Relaxed structures from a DFT study of P on Si's site next to a vacancy of Si in SiC (P63mc)

They can include metastable forms and reference structures, such as a clean host or a free molecule. Learned potentials proposed many of the starting structures, and made any amorphous part.

A periodic cell (C200PSi198, charge -2, net moment 1 μB), relaxed in HSE06:
399
Lattice="15.3638 0 0 -7.6819 13.3055 0 0 0 20.1123" pbc="T T T"
Si 6.145 0.001 -0.001
Si 9.218 0.001 -0.002
Si 4.608 2.662 -0.001
Si 7.681 2.662 0
Si 3.073 5.323 -0.002
Si 6.145 5.323 -0.001
Si 9.217 5.323 0
Si -4.611 7.984 -0.002
Si 1.536 7.983 -0.001
Si 4.609 7.984 -0.001
Si 7.681 7.984 -0.001
Si -6.147 10.645 -0.002
Si -3.074 10.645 -0.002
Si 0 10.645 -0.001
Si 3.073 10.644 0
Si 6.145 10.644 0
C 0 -0.001 1.881
C 3.073 0.001 1.884
C 6.145 0.001 1.886
C 9.217 0 1.884
C 12.291 0.002 1.885
C -1.536 2.662 1.878
C 1.536 2.662 1.881
C 4.609 2.662 1.887
C 7.681 2.661 1.886
C 10.756 2.661 1.885
C -3.074 5.323 1.881
C 0 5.323 1.881
C 3.074 5.323 1.885
C 6.145 5.323 1.887
C 9.217 5.323 1.886
C -4.61 7.984 1.885
C -1.536 7.984 1.885
C 1.536 7.984 1.887
C 4.609 7.984 1.887
C 7.682 7.984 1.886
C -6.146 10.644 1.884
C -3.073 10.645 1.885
C 0 10.645 1.886
C 3.072 10.644 1.885
C 6.145 10.644 1.886
Si -0.002 1.774 2.508
Si 3.071 1.775 2.515
Si 6.145 1.775 2.517
Si 9.219 1.774 2.515
Si 12.295 1.776 2.517
Si -1.537 4.434 2.507
Si 1.536 4.436 2.51
Si 4.609 4.436 2.517
Si 7.682 4.435 2.517
Si 10.754 4.435 2.514
Si -3.073 7.097 2.513
Si 0 7.095 2.515
Si 3.073 7.097 2.517
Si 6.145 7.097 2.517
Si 9.218 7.097 2.517
Si -4.61 9.758 2.516
Si -1.537 9.758 2.516
Si 1.537 9.758 2.518
Si 4.609 9.759 2.518
Si 7.681 9.759 2.518
Si -6.146 12.418 2.513
Si -3.074 12.419 2.516
Si 0 12.419 2.516
Si 3.073 12.419 2.515
Si 6.145 12.419 2.516
C 0 1.773 4.394
C 3.069 1.777 4.409
C 6.144 1.775 4.408
C 9.22 1.774 4.404
C 12.301 1.78 4.409
C -1.537 4.436 4.393
C 1.536 4.436 4.4
C 4.608 4.436 4.408
C 7.682 4.435 4.408
C 10.755 4.436 4.403
C -3.073 7.098 4.401
C 0 7.093 4.409
C 3.073 7.096 4.408
C 6.146 7.097 4.408
C 9.218 7.096 4.408
C -4.609 9.757 4.406
C -1.536 9.757 4.407
C 1.536 9.756 4.408
C 4.61 9.758 4.408
C 7.681 9.758 4.408
C -6.144 12.417 4.399
C -3.073 12.42 4.406
C 0 12.419 4.407
C 3.072 12.419 4.401
C 6.146 12.419 4.403
Si 0.002 -0.001 5.03
Si 3.069 0 5.031
Si 6.145 0 5.032
Si 9.221 0 5.033
Si 12.291 0.004 5.034
Si -1.522 2.667 5.033
Si 1.526 2.661 5.017
Si 4.607 2.662 5.034
Si 7.685 2.66 5.032
Si 10.76 2.659 5.029
Si -3.072 5.324 5.024
Si -0.005 5.314 5.016
Si 3.071 5.322 5.033
Si 6.146 5.322 5.033
Si 9.221 5.321 5.033
Si -4.608 7.983 5.031
Si -1.537 7.982 5.03
Si 1.536 7.982 5.033
Si 4.609 7.985 5.034
Si 7.682 7.985 5.033
Si -6.146 10.646 5.033
Si -3.074 10.645 5.031
Si 0 10.645 5.032
Si 3.074 10.648 5.034
Si 6.145 10.65 5.037
C 0.007 0.002 6.893
C 3.068 0.01 6.912
C 6.144 0.001 6.915
C 9.218 0 6.914
C 12.29 0.015 6.896
C -1.466 2.695 6.928
C 1.49 2.683 6.908
C 4.597 2.662 6.915
C 7.685 2.66 6.914
C 10.771 2.657 6.901
C -3.07 5.324 6.898
C -0.006 5.274 6.908
C 3.07 5.321 6.917
C 6.146 5.321 6.916
C 9.222 5.32 6.917
C -4.607 7.982 6.914
C -1.53 7.974 6.913
C 1.531 7.973 6.915
C 4.609 7.984 6.916
C 7.683 7.984 6.916
C -6.146 10.646 6.914
C -3.073 10.645 6.914
C 0 10.643 6.914
C 3.074 10.646 6.915
C 6.145 10.651 6.918
Si 4.605 0.888 7.549
Si 7.685 0.886 7.547
Si 10.766 0.888 7.548
Si 6.145 3.546 7.548
Si 4.609 6.21 7.55
Si 7.686 6.208 7.548
Si -3.071 8.867 7.547
Si 0.001 8.868 7.548
Si 3.071 8.872 7.549
Si 6.146 8.877 7.55
Si 9.221 8.873 7.548
Si -4.614 11.535 7.547
Si -1.536 11.532 7.546
Si 1.539 11.532 7.548
Si 1.515 0.882 7.552
Si 13.838 0.874 7.603
Si 9.234 3.543 7.552
Si 12.313 3.548 7.55
P 0.028 3.566 7.586
Si 3.062 3.555 7.567
Si -1.546 6.197 7.551
Si 1.538 6.199 7.568
Si 10.762 6.204 7.551
Si 7.679 11.545 7.561
Si 4.613 11.551 7.562
C 0.188 3.665 9.264
C 13.817 0.719 9.366
C 1.534 0.884 9.428
C 4.611 0.884 9.436
C 7.68 0.883 9.437
C 10.751 0.876 9.433
C 3.101 3.539 9.445
C 6.154 3.546 9.436
C 9.213 3.539 9.439
C 12.126 3.643 9.369
C -1.533 6.214 9.431
C 1.545 6.241 9.446
C 4.612 6.208 9.437
C 7.686 6.207 9.437
C 10.759 6.217 9.439
C -3.07 8.872 9.435
C 0 8.874 9.437
C 3.072 8.87 9.437
C 6.148 8.869 9.437
C 9.225 8.864 9.436
C -4.606 11.531 9.435
C -1.537 11.531 9.436
C 1.532 11.528 9.437
C 4.584 11.51 9.445
C 7.703 11.514 9.443
Si 12.331 0.017 10.042
Si 15.316 0.028 10.042
Si 1.503 2.671 10.022
Si 0.005 5.294 10.026
Si 3.059 0.005 10.053
Si 6.144 0 10.057
Si 9.226 -0.001 10.056
Si 10.768 2.639 10.071
Si 4.617 2.66 10.059
Si 7.685 2.657 10.058
Si -3.053 5.318 10.076
Si 3.067 5.318 10.056
Si 6.148 5.32 10.056
Si 9.228 5.315 10.057
Si -4.607 7.982 10.059
Si -1.533 7.98 10.057
Si 1.542 7.991 10.06
Si 4.61 7.985 10.055
Si 7.684 7.983 10.055
Si -3.074 10.646 10.056
Si 0 10.645 10.057
Si 3.072 10.639 10.059
Si 9.219 10.641 10.058
Si 6.145 10.658 10.052
C 3.069 0.001 11.94
C 6.144 -0.001 11.944
C 12.287 -0.001 11.942
C 15.361 0.002 11.94
C 1.523 2.666 11.919
C 4.609 2.659 11.945
C 7.68 2.658 11.945
C 10.751 2.656 11.95
C -0.002 5.315 11.923
C 3.072 5.322 11.944
C 6.146 5.321 11.943
C 9.22 5.321 11.944
C -4.608 7.986 11.946
C -1.537 7.983 11.943
C 1.535 7.987 11.946
C 4.609 7.984 11.943
C 7.683 7.983 11.943
C -6.143 10.644 11.946
C -3.073 10.645 11.943
C -0.002 10.644 11.944
C 3.067 10.642 11.947
C 6.144 10.646 11.943
C 1.534 13.304 11.944
C -3.071 5.328 11.952
C 13.814 2.671 12.091
Si -0.052 1.801 12.537
Si 3.052 1.782 12.553
Si 6.143 1.774 12.571
Si 9.226 1.775 12.571
Si 12.331 1.793 12.552
Si -1.536 4.388 12.554
Si 1.522 4.428 12.555
Si 4.605 4.434 12.566
Si 7.685 4.433 12.568
Si 10.765 4.427 12.567
Si -3.072 7.089 12.572
Si -0.001 7.079 12.558
Si 3.07 7.095 12.567
Si 6.145 7.097 12.567
Si 9.22 7.094 12.568
Si -4.612 9.759 12.571
Si -1.537 9.755 12.569
Si 1.536 9.757 12.573
Si 4.61 9.762 12.566
Si 7.679 9.763 12.566
Si -6.162 12.429 12.561
Si -3.079 12.422 12.567
Si 0.001 12.42 12.569
Si 3.084 12.426 12.564
Si 6.143 12.435 12.56
C 0.02 1.763 14.469
C 3.072 1.776 14.455
C 6.144 1.774 14.465
C 9.211 1.773 14.466
C 12.265 1.76 14.478
C 1.532 4.435 14.459
C 4.608 4.436 14.462
C 7.681 4.435 14.463
C 10.756 4.434 14.466
C -1.537 4.467 14.478
C -3.076 7.103 14.466
C 0.001 7.098 14.458
C 3.072 7.097 14.463
C 6.145 7.096 14.462
C 9.218 7.096 14.464
C -4.61 9.758 14.465
C -1.538 9.758 14.464
C 1.534 9.758 14.467
C 4.608 9.757 14.463
C 7.681 9.758 14.463
C -6.145 12.416 14.461
C -3.075 12.419 14.462
C -0.003 12.418 14.464
C 3.068 12.414 14.464
C 6.144 12.421 14.464
Si -1.538 2.663 15.027
Si 0.001 0.008 15.077
Si 3.067 0.003 15.074
Si 6.143 0 15.08
Si 9.219 0 15.08
Si 12.286 0.005 15.081
Si 1.529 2.655 15.076
Si 4.604 2.66 15.076
Si 7.681 2.66 15.081
Si 10.757 2.653 15.083
Si -3.066 5.324 15.083
Si -0.007 5.323 15.081
Si 3.065 5.319 15.076
Si 6.144 5.321 15.08
Si 9.223 5.319 15.08
Si -4.609 7.984 15.081
Si -1.536 7.981 15.078
Si 1.533 7.982 15.078
Si 4.607 7.985 15.079
Si 7.682 7.985 15.08
Si -6.147 10.648 15.078
Si -3.074 10.645 15.08
Si -0.001 10.645 15.081
Si 3.071 10.647 15.08
Si 6.144 10.652 15.078
C 3.071 0.002 16.967
C 6.144 0 16.97
C 9.217 0 16.971
C -1.538 2.662 16.953
C 1.539 2.664 16.971
C 4.607 2.662 16.968
C 7.68 2.662 16.972
C 10.749 2.664 16.976
C 0.004 5.325 16.974
C 3.073 5.323 16.969
C 6.145 5.323 16.97
C 9.216 5.323 16.971
C 12.286 5.325 16.976
C -4.611 7.984 16.971
C -1.536 7.984 16.969
C 1.536 7.983 16.97
C 4.609 7.983 16.97
C 7.681 7.983 16.97
C -6.147 10.645 16.97
C -3.074 10.645 16.97
C -0.001 10.645 16.971
C 3.072 10.644 16.972
C 6.144 10.643 16.97
C 4.608 13.301 16.975
C 7.681 13.302 16.972
Si 1.532 0.889 17.592
Si 4.606 0.888 17.594
Si 7.682 0.888 17.596
Si 10.756 0.888 17.596
Si 13.826 0.893 17.587
Si -0.006 3.546 17.586
Si 3.07 3.549 17.595
Si 6.144 3.548 17.596
Si 9.218 3.549 17.599
Si 12.294 3.546 17.588
Si -1.537 6.207 17.594
Si 1.536 6.208 17.597
Si 4.608 6.209 17.595
Si 7.681 6.209 17.596
Si 10.754 6.209 17.598
Si -3.073 8.87 17.595
Si 0 8.87 17.596
Si 3.072 8.871 17.596
Si 6.145 8.872 17.596
Si 9.217 8.872 17.596
Si -4.612 11.533 17.594
Si -1.537 11.532 17.597
Si 1.537 11.532 17.597
Si 4.609 11.533 17.598
Si 7.679 11.533 17.596
C 1.536 0.887 19.488
C 4.609 0.888 19.49
C 7.681 0.888 19.491
C 10.753 0.887 19.491
C 13.827 0.888 19.486
C -0.001 3.549 19.486
C 3.074 3.55 19.49
C 6.144 3.549 19.491
C 9.216 3.549 19.493
C 12.291 3.548 19.487
C -1.537 6.21 19.49
C 1.538 6.211 19.492
C 4.609 6.21 19.49
C 7.681 6.21 19.491
C 10.752 6.211 19.492
C -3.073 8.871 19.49
C 0 8.871 19.491
C 3.072 8.87 19.491
C 6.145 8.87 19.491
C 9.217 8.871 19.49
C -4.61 11.532 19.49
C -1.537 11.532 19.491
C 1.536 11.531 19.491
C 4.609 11.53 19.493
C 7.681 11.53 19.491
Si -0.002 0.001 20.107
Si 3.071 0.002 20.109
Si 12.292 0.002 20.11
Si -1.537 2.661 20.104
Si 1.535 2.662 20.106
Si 10.756 2.662 20.11
Si 0 5.322 20.106
Si 12.29 5.322 20.107
Si -1.536 7.983 20.11

A periodic cell (C200PSi198, net moment 3 μB), relaxed in DD-r2SCAN (15.1% exact exchange):
399
Lattice="15.3472 0 0 -7.6736 13.291 0 0 0 20.0951" pbc="T T T"
Si -0.001 0 -0.002
Si 9.209 0 0
Si 12.278 0 -0.001
Si 1.534 2.659 -0.002
Si 7.674 2.659 -0.001
Si 10.743 2.658 -0.001
Si -3.07 5.316 -0.001
Si 0 5.316 -0.002
Si 3.069 5.316 -0.001
Si 6.138 5.316 -0.002
Si 9.208 5.317 -0.001
Si -4.605 7.974 -0.001
Si -1.535 7.974 0
Si 1.534 7.975 -0.001
Si 4.604 7.975 -0.001
Si 7.673 7.975 -0.002
Si -0.001 10.634 -0.001
Si 3.069 10.633 0
Si 6.139 10.633 -0.001
C -0.001 0 1.884
C 3.068 0.001 1.883
C 6.138 0.001 1.883
C 9.208 0 1.885
C 12.277 0 1.884
C -1.535 2.659 1.883
C 1.534 2.659 1.884
C 4.604 2.659 1.883
C 7.673 2.659 1.884
C 10.742 2.659 1.884
C -3.07 5.317 1.884
C 0 5.317 1.884
C 3.069 5.317 1.884
C 6.138 5.317 1.884
C 9.207 5.317 1.884
C -4.606 7.975 1.884
C -1.535 7.975 1.885
C 1.534 7.975 1.885
C 4.604 7.975 1.885
C 7.673 7.975 1.884
C -6.14 10.633 1.883
C -3.07 10.633 1.883
C -0.001 10.633 1.885
C 3.069 10.633 1.885
C 6.138 10.633 1.884
Si -0.001 1.773 2.51
Si 3.069 1.773 2.508
Si 6.138 1.773 2.51
Si 9.208 1.773 2.511
Si 12.277 1.773 2.511
Si -1.535 4.431 2.511
Si 1.534 4.431 2.511
Si 4.604 4.43 2.512
Si 7.673 4.431 2.511
Si 10.742 4.431 2.511
Si -3.07 7.089 2.511
Si -0.001 7.089 2.512
Si 3.069 7.089 2.512
Si 6.138 7.089 2.512
Si 9.207 7.089 2.511
Si -4.605 9.747 2.51
Si -1.536 9.748 2.512
Si 1.534 9.747 2.512
Si 4.603 9.747 2.512
Si 7.673 9.747 2.512
Si -6.14 12.405 2.508
Si -3.07 12.405 2.508
Si -0.001 12.406 2.512
Si 3.069 12.405 2.512
Si 6.138 12.405 2.511
C -0.001 1.773 4.402
C 3.068 1.774 4.4
C 6.137 1.773 4.402
C 9.207 1.773 4.402
C 12.277 1.773 4.402
C -1.536 4.431 4.402
C 1.534 4.431 4.403
C 4.603 4.43 4.404
C 7.672 4.432 4.402
C 10.742 4.431 4.402
C -3.071 7.089 4.402
C -0.001 7.089 4.403
C 3.068 7.089 4.403
C 6.138 7.089 4.403
C 9.206 7.089 4.402
C -4.606 9.748 4.402
C -1.537 9.748 4.404
C 1.533 9.748 4.403
C 4.603 9.748 4.403
C 7.673 9.748 4.404
C -6.141 12.405 4.4
C -3.071 12.406 4.4
C -0.003 12.407 4.404
C 3.069 12.406 4.403
C 6.138 12.406 4.403
Si -0.002 0.001 5.02
Si 3.068 0.001 5.01
Si 6.136 0.002 5.022
Si 9.207 0.001 5.023
Si 12.276 0.001 5.023
Si -1.537 2.659 5.022
Si 1.533 2.659 5.02
Si 4.603 2.658 5.022
Si 7.673 2.66 5.021
Si 10.742 2.659 5.023
Si -3.071 5.317 5.022
Si -0.002 5.317 5.023
Si 3.068 5.317 5.023
Si 6.138 5.317 5.024
Si 9.207 5.317 5.023
Si -1.536 7.975 5.023
Si 1.533 7.976 5.024
Si 4.603 7.975 5.024
Si 7.673 7.975 5.024
Si 10.741 7.974 5.021
Si -6.139 10.634 5.022
Si -3.072 10.634 5.022
Si -0.002 10.634 5.024
Si 3.068 10.634 5.024
Si 6.137 10.634 5.023
C 0 0.001 6.909
C 3.066 0.002 6.895
C 6.132 0.003 6.912
C 9.206 0.001 6.906
C 12.277 0.001 6.908
C -1.536 2.659 6.906
C 1.534 2.658 6.908
C 4.601 2.655 6.913
C 7.672 2.661 6.904
C 10.742 2.659 6.907
C -3.071 5.317 6.907
C -0.001 5.316 6.908
C 3.068 5.317 6.908
C 6.137 5.316 6.909
C 9.207 5.317 6.907
C -1.536 7.976 6.906
C 1.533 7.976 6.908
C 4.603 7.975 6.908
C 7.673 7.976 6.909
C 10.74 7.975 6.904
C -6.138 10.637 6.913
C -3.075 10.638 6.912
C -0.003 10.635 6.908
C 3.067 10.634 6.908
C 6.138 10.634 6.908
Si 1.538 0.884 7.518
Si 4.591 0.882 7.526
Si 7.672 0.89 7.532
Si 10.741 0.888 7.536
Si 13.811 0.888 7.534
Si -0.002 3.544 7.534
Si 3.068 3.547 7.537
Si 6.138 3.543 7.535
Si 9.207 3.545 7.536
Si 12.276 3.545 7.536
Si -1.537 6.204 7.536
Si 1.533 6.204 7.537
Si 4.603 6.204 7.537
Si 7.673 6.203 7.537
Si 10.742 6.203 7.536
Si -3.073 8.86 7.532
Si -0.003 8.862 7.538
Si 3.068 8.862 7.537
Si 6.137 8.861 7.537
Si 9.209 8.862 7.535
Si -4.607 11.532 7.526
Si -1.536 11.52 7.538
Si 1.532 11.52 7.538
Si 4.602 11.52 7.537
Si 7.67 11.519 7.537
C 1.582 0.859 9.426
C 4.543 0.856 9.444
C 7.66 0.889 9.414
C 10.741 0.887 9.426
C 13.824 0.887 9.424
C 0.005 3.534 9.424
C 3.068 3.547 9.427
C 6.131 3.532 9.425
C 9.205 3.544 9.425
C 12.278 3.544 9.426
C -1.536 6.204 9.426
C 1.533 6.203 9.426
C 4.603 6.203 9.426
C 7.673 6.203 9.426
C 10.742 6.205 9.425
C -3.079 8.871 9.414
C -0.003 8.863 9.427
C 3.068 8.862 9.427
C 6.138 8.862 9.426
C 9.215 8.874 9.425
C -1.536 11.52 9.424
C 1.531 11.52 9.427
C 4.603 11.52 9.426
C 7.671 11.519 9.427
C -4.609 11.587 9.444
Si 12.278 0 10.049
Si -1.535 2.658 10.05
Si 10.741 2.659 10.048
Si -3.071 5.318 10.049
Si 0 5.316 10.049
Si 6.136 5.314 10.05
Si 9.208 5.317 10.049
Si 1.532 7.976 10.05
Si 4.603 7.976 10.049
Si 7.674 7.978 10.05
Si 3.067 10.634 10.05
P 3.067 0.002 10.078
Si 9.2 0.001 10.051
Si 1.543 2.664 10.059
Si 4.593 2.665 10.061
Si 7.671 2.656 10.052
Si 3.068 5.322 10.05
Si -4.603 7.978 10.052
Si -1.54 7.981 10.051
Si -3.061 10.65 10.061
Si -0.001 10.634 10.054
Si 6.134 10.632 10.05
Si 9.197 10.639 10.061
Si -1.545 13.276 10.061
Si 7.672 13.281 10.059
C 2.98 0.052 11.82
C 9.216 -0.001 11.933
C 12.279 0.001 11.93
C 6.281 0.085 11.879
C -1.534 2.658 11.931
C 1.536 2.665 11.933
C 4.604 2.664 11.932
C 7.677 2.67 11.933
C 10.743 2.659 11.931
C -3.07 5.316 11.931
C 0 5.315 11.93
C 3.069 5.319 11.932
C 6.137 5.318 11.932
C 9.208 5.317 11.931
C -1.53 7.968 11.933
C 1.536 7.974 11.933
C 4.603 7.975 11.932
C 7.672 7.975 11.932
C 10.734 7.966 11.933
C -3.072 10.468 11.879
C 0.004 10.63 11.935
C 3.07 10.632 11.933
C 6.136 10.632 11.932
C 9.204 10.63 11.932
C 7.668 13.287 11.933
Si 3.085 1.753 12.544
Si -6.115 12.401 12.544
Si 0.003 1.771 12.558
Si 6.132 1.775 12.568
Si 9.206 1.772 12.56
Si 12.277 1.773 12.56
Si -1.535 4.431 12.56
Si 1.535 4.432 12.561
Si 4.602 4.433 12.562
Si 7.675 4.434 12.561
Si 10.743 4.431 12.56
Si -3.07 7.091 12.56
Si 0.001 7.087 12.561
Si 3.069 7.09 12.561
Si 6.138 7.089 12.56
Si 9.206 7.086 12.561
Si 1.535 9.746 12.563
Si 4.603 9.746 12.562
Si 7.67 9.747 12.562
Si -4.61 9.751 12.568
Si -1.528 9.755 12.571
Si -0.004 12.395 12.571
Si 3.072 12.405 12.561
Si 6.137 12.404 12.561
C 0 1.772 14.446
C 3.069 1.766 14.433
C 12.278 1.772 14.449
C -1.534 4.43 14.45
C 1.536 4.43 14.45
C -6.134 12.409 14.433
C 6.14 12.405 14.45
C 6.142 1.778 14.451
C 9.209 1.772 14.451
C 4.603 4.43 14.45
C 7.674 4.433 14.451
C 10.743 4.43 14.45
C -3.069 7.088 14.451
C 0.002 7.086 14.451
C 3.07 7.088 14.451
C 6.139 7.089 14.45
C 9.207 7.087 14.451
C -4.608 9.741 14.451
C -1.528 9.741 14.454
C 1.536 9.746 14.452
C 4.605 9.747 14.451
C 7.674 9.748 14.45
C 0.008 12.402 14.454
C 3.073 12.405 14.451
C -3.066 12.403 14.637
Si 0.004 0 15.063
Si 3.066 0.002 15.061
Si 6.151 0.006 15.061
Si 9.211 0 15.071
Si 12.279 0 15.071
Si -1.534 2.658 15.069
Si 1.537 2.655 15.063
Si 4.603 2.653 15.066
Si 7.674 2.66 15.071
Si 10.743 2.658 15.071
Si -3.069 5.317 15.071
Si 0.001 5.315 15.071
Si 3.07 5.316 15.071
Si 6.139 5.316 15.071
Si 9.208 5.317 15.072
Si -1.533 7.972 15.071
Si 1.535 7.974 15.072
Si 4.604 7.975 15.072
Si 7.674 7.975 15.071
Si 10.742 7.973 15.071
Si -6.135 10.636 15.066
Si -3.068 10.62 15.061
Si 0 10.633 15.075
Si 3.07 10.633 15.072
Si 6.14 10.633 15.071
C 0.001 0 16.95
C 3.062 0.004 16.96
C 6.147 0.004 16.962
C 9.211 0.001 16.957
C 12.279 0 16.955
C -1.534 2.658 16.954
C 1.535 2.658 16.95
C 4.602 2.657 16.951
C 7.675 2.659 16.956
C 10.744 2.658 16.955
C -3.069 5.316 16.955
C 0.001 5.316 16.955
C 3.069 5.316 16.955
C 6.138 5.317 16.955
C 9.208 5.316 16.956
C -4.604 7.973 16.956
C -1.534 7.972 16.957
C 1.535 7.974 16.956
C 4.604 7.975 16.956
C 7.673 7.975 16.955
C -6.139 10.635 16.951
C -3.069 10.623 16.962
C 0.001 10.632 16.958
C 3.07 10.633 16.956
C 6.139 10.633 16.955
Si 1.533 0.887 17.584
Si 4.604 0.884 17.579
Si 7.677 0.888 17.587
Si 10.744 0.886 17.584
Si 13.814 0.885 17.58
Si 0.001 3.544 17.58
Si 3.069 3.543 17.581
Si 6.138 3.543 17.581
Si 9.209 3.545 17.584
Si 12.278 3.544 17.583
Si -1.534 6.202 17.584
Si 1.535 6.202 17.583
Si 4.604 6.202 17.583
Si 7.674 6.203 17.583
Si 10.743 6.202 17.584
Si -3.069 8.857 17.587
Si 0 8.86 17.584
Si 3.069 8.861 17.584
Si 6.139 8.861 17.583
Si 9.209 8.862 17.581
Si -4.602 11.52 17.579
Si -1.536 11.52 17.58
Si 1.535 11.52 17.584
Si 4.605 11.519 17.583
Si 7.675 11.52 17.581
C 1.532 0.888 19.475
C 4.604 0.886 19.473
C 7.676 0.888 19.477
C 10.744 0.886 19.475
C 13.813 0.886 19.472
C 0 3.544 19.472
C 3.069 3.544 19.473
C 6.138 3.544 19.473
C 9.208 3.545 19.474
C 12.278 3.544 19.473
C -1.535 6.202 19.475
C 1.535 6.202 19.474
C 4.604 6.203 19.474
C 7.673 6.203 19.474
C 10.743 6.202 19.474
C -3.07 8.858 19.477
C 0 8.861 19.475
C 3.069 8.861 19.475
C 6.138 8.861 19.474
C 9.208 8.861 19.473
C -4.604 11.519 19.473
C -1.535 11.519 19.474
C 1.535 11.519 19.475
C 4.604 11.519 19.474
C 7.673 11.52 19.473
Si 3.069 0 20.091
Si 6.139 0.001 20.092
Si -1.535 2.658 20.092
Si 4.604 2.658 20.092
Si -6.139 10.633 20.092
Si -3.07 10.633 20.092
